| formula | system | theory | remark | result |
|---|---|---|---|---|
| clean W(110) | bis(diethylamino)silane adsorbed on a full inhibitor layer of butanethiol (bound by BuSH → C4H9* + S* + ½ H2; 2.7 per nm²), 1.48 nm² of surface per supercell | transition-state theory on optB88-vdW//r2SCAN+rVV10 | not checked against measurements; with estimated vibrations | Arrhenius desorption activation energy of the intact molecule at 250 °C 1.03 eV; base-10 logarithm of the rate constant for desorption of the intact molecule in s⁻¹ at 150 °C 6.6; base-10 logarithm of the rate constant for desorption of the intact molecule in s⁻¹ at 250 °C 9.0; base-10 logarithm of the rate constant for desorption of the intact molecule in s⁻¹ at 350 °C 10.5 |
| a-SiO2 (4.1 OH/nm²) | tricarbonyl(trimethylenemethane)ruthenium adsorbed on a full inhibitor layer of trimethoxy(phenyl)silane (bound by SiPh(OMe)3 + H* → SiC8H11O2* + CH4O; 2.1 per nm²), 1.45 nm² of surface per supercell | transition-state theory on r2SCAN+rVV10 | not checked against measurements; one patch of a glass that a learned potential made; the slab has a lower form; with estimated vibrations | Arrhenius desorption activation energy of the intact molecule at 250 °C 0.57 eV; log10 A (s⁻¹), molecular desorption, 250 °C 17.6; base-10 logarithm of the rate constant for desorption of the intact molecule in s⁻¹ at 150 °C 10.8; base-10 logarithm of the rate constant for desorption of the intact molecule in s⁻¹ at 250 °C 12.1; base-10 logarithm of the rate constant for desorption of the intact molecule in s⁻¹ at 350 °C 12.9 |
| amorphous Al2O3 with 7.2 OH per nm² | (ethylcyclopentadienyl)(pyrrolyl)ruthenium adsorbed, 1.11 nm² cell | transition-state theory on optB88-vdW//r2SCAN+rVV10 | not checked against measurements; one patch of a glass that a learned potential made; the slab has a lower form | Arrhenius desorption activation energy of the intact molecule at 250 °C 2.05 eV; base-10 logarithm of the rate constant for desorption of the intact molecule in s⁻¹ at 150 °C -5.4; base-10 logarithm of the rate constant for desorption of the intact molecule in s⁻¹ at 250 °C -0.7; base-10 logarithm of the rate constant for desorption of the intact molecule in s⁻¹ at 350 °C 2.4; base-10 logarithm of the rate constant for desorption of the intact molecule in s⁻¹ at 450 °C 4.7 |
| clean Mo(110) | H2 adsorbed, 1.12 nm² of surface per supercell | transition-state theory on rev-vdW-DF2//r2SCAN+rVV10 | this method missed its lab check on desorption | Arrhenius desorption activation energy of the intact molecule at 250 °C 0.35 eV; base-10 logarithm of the rate constant for desorption of the intact molecule in s⁻¹ at 150 °C 10.3; base-10 logarithm of the rate constant for desorption of the intact molecule in s⁻¹ at 250 °C 11.1; base-10 logarithm of the rate constant for desorption of the intact molecule in s⁻¹ at 350 °C 11.7; base-10 logarithm of the rate constant for desorption of the intact molecule in s⁻¹ at 450 °C 12.0 |
| a-HfO2 (6.7 OH/nm²) | dichlorobis(cyclopentadienyl)hafnium adsorbed on a full inhibitor layer of aniline (bound by aniline + OH* → C6H6N* + H2O; 4.2 per nm²), less one molecule per cell,, 1.19 nm² of surface per supercell | transition-state theory on rev-vdW-DF2//r2SCAN+rVV10 | not checked against measurements; one patch of a glass that a learned potential made; with estimated vibrations | Arrhenius desorption activation energy of the intact molecule at 250 °C 0.65 eV; base-10 logarithm of the rate constant for desorption of the intact molecule in s⁻¹ at 150 °C 9.8; base-10 logarithm of the rate constant for desorption of the intact molecule in s⁻¹ at 250 °C 11.3; base-10 logarithm of the rate constant for desorption of the intact molecule in s⁻¹ at 350 °C 12.3 |
| non-crystalline Si3N4 with 4.3 surface NH2 and 4.3 surface NH per square nanometer | methoxo(methyl)bis(methylcyclopentadienyl)hafnium adsorbed, 1.16 nm² of surface per supercell | transition-state theory on optB88-vdW//r2SCAN+rVV10 | not checked against measurements; one patch of a glass that a learned potential made; the slab has a lower form | Arrhenius desorption activation energy of the intact molecule at 250 °C 1.13 eV; base-10 logarithm of the rate constant for desorption of the intact molecule in s⁻¹ at 150 °C 6.3; base-10 logarithm of the rate constant for desorption of the intact molecule in s⁻¹ at 250 °C 8.8; base-10 logarithm of the rate constant for desorption of the intact molecule in s⁻¹ at 350 °C 10.6; base-10 logarithm of the rate constant for desorption of the intact molecule in s⁻¹ at 450 °C 11.8 |
| pristine TiN(100) | bis(ethylbenzene)molybdenum adsorbed on a full inhibitor layer of butanethiol (bound by BuSH → C4H9S* + ½ H2; 5.6 per nm²), less one molecule per cell,, 1.78 nm² of surface per supercell | transition-state theory on optB88-vdW//r2SCAN+rVV10 | not checked against measurements; a structure isn't fully relaxed; its electronic state is in doubt; the reference layer relaxed to a lower form; with estimated vibrations | Arrhenius desorption activation energy of the intact molecule at 250 °C 0.84 eV; base-10 logarithm of the rate constant for desorption of the intact molecule in s⁻¹ at 150 °C 8.4; base-10 logarithm of the rate constant for desorption of the intact molecule in s⁻¹ at 250 °C 10.3; base-10 logarithm of the rate constant for desorption of the intact molecule in s⁻¹ at 350 °C 11.6 |
| clean Ru(0001) | tetrakis(dimethylamido)hafnium adsorbed on a full inhibitor layer of aniline (bound by aniline → C6H6N* + ½ H2; 1.9 per nm²), less one molecule per cell,, 1.57 nm² of surface per supercell | transition-state theory on rev-vdW-DF2//r2SCAN+rVV10 | not checked against measurements; with estimated vibrations | Arrhenius desorption activation energy of the intact molecule at 250 °C 2.40 eV; base-10 logarithm of the rate constant for desorption of the intact molecule in s⁻¹ at 150 °C -5.1; base-10 logarithm of the rate constant for desorption of the intact molecule in s⁻¹ at 250 °C 0.4; base-10 logarithm of the rate constant for desorption of the intact molecule in s⁻¹ at 350 °C 4.1 |
| clean Cu(111) | HfI4 adsorbed on a full inhibitor layer of butanethiol (bound by BuSH → C4H9S* + ½ H2; 6.1 per nm²), less one molecule per cell,, 1.48 nm² of surface per supercell | transition-state theory on r2SCAN+rVV10 | not checked against measurements; with estimated vibrations | Arrhenius desorption activation energy of the intact molecule at 250 °C 0.54 eV; log10 A (s⁻¹), molecular desorption, 250 °C 17.8; base-10 logarithm of the rate constant for desorption of the intact molecule in s⁻¹ at 150 °C 11.3; base-10 logarithm of the rate constant for desorption of the intact molecule in s⁻¹ at 250 °C 12.6 |